Simulation summary

1. Si(110) with a single hydrogen atom chemisorbed on each first-layer silicon atom, etch step (*Si)SiF3 + HCl(g) → *SiH + SiClF3(g) (HCl breaking the last Si-Si back bond; once the site has reacted with 2 HF), computational cell spanning 1.25 nm² in the surface plane: r²SCAN+rVV10 (remark: may include the relief of strain in an etched pit) outward surface dipole change per cell from before to after the step, with any gas-phase product removed 0.16 e Å